First-principles data

OFR2 predicts that Cr2Pd3Pt5 (Pm, No. 6) (spin polarisation off) has an atomic volume of 14.2 Å³ per atom.
PBEsol gives YGe2TaO8 (I-4m2, No. 119) ([001] axis strained uniaxially by +4.5%) an energy relative to the unstrained structure of 25.24 meV/atom and a uniaxial stress (tension positive) of 14.71 GPa.
vdW-DF3-opt2 predicts that Ti4SnS7Se3 (P3m1, No. 156) has an average DOS within approximately ±0.4 eV of the Fermi level of 0.307 states/eV per atom.
MS-PBEl gives SnSi3 (P3m1) an average DOS within approximately ±0.4 eV of the Fermi level of 0.077 states/eV per atom.
HSE06 predicts that AuInGeSe2S2 (C2, No. 5) (uniaxial ε_[100] = +1.6%, ε⊥ = 0) has a theoretical smallest direct gap of 1.754 eV, an energy relative to the unstrained structure of 1.461 meV/atom and a uniaxial stress (tension positive) of 1.268 GPa.
PET-OMat-S (machine-learned potential) gives RbBiS2 (R-3m, No. 166) a bulk modulus B0 of 38 GPa.
r2SCAN predicts that Li9BiSb2 (Immm) has a mh* (harmonic average over directions) of 0.276 m_e.
PBEsol predicts that In5AgSeS7 (R3m) has an average DOS within approximately ±0.4 eV of the Fermi level of 0.230 states/eV per atom.
evGW0@r2SCAN predicts that C8H26Al2N4 (P-1) (at 4.5 GPa) has a theoretical Eg of 6.33 eV.
r2SCAN gives ZrV3O8 (Cm) a d_avg (V site to first-shell neighbours) of 1.949 Å.
r2SCAN+D4 gives Al5Sb3Se3 (Pmm2, No. 25) (remark: doubtful: it includes the strain energy of another functional's geometry) a formation energy per atom of -0.53 eV/atom.
B1WC gives ordered Sn0.5Ge0.5Bi2Te4 (C2/m, No. 12) a theoretical smallest direct gap of 1.052 eV.
PET-MAD-S 1.6+D3(BJ) (machine-learned potential) predicts that SnZnTe2 (P3m1) has a Voigt–Reuss–Hill shear modulus of 13.57 GPa, an E_Hill of 34.43 GPa, an elastic stiffness coefficient c11 of 62.74 GPa, an elastic stiffness coefficient c12 of 22.91 GPa, an elastic stiffness coefficient c13 of 10.07 GPa and an elastic stiffness coefficient c33 of 30.42 GPa.
r2SCAN gives Ba2HfO4 (I4/mmm, No. 139) an atomic volume of 16.7 Å³ per atom.
PBEsol predicts that BaPbHf2O6 (Pmm2) (+2.25% shear strain between [001] and [010]) (remark: doubtful) has a mh* (harmonic average over directions) of 1.586 m_e.
r2SCAN predicts that MnO (R3m, No. 160) (remark: not the ground state) has an average DOS within approximately ±0.2 eV of the Fermi level of 0.052 states/eV per atom, a spin polarisation near the Fermi level of 100 % and a largest single-site spin moment (m_max) of 4.498 μB. As measured, MnO (rock-salt, Fm-3m) has an ordered moment of 4.7 μB (for Mn).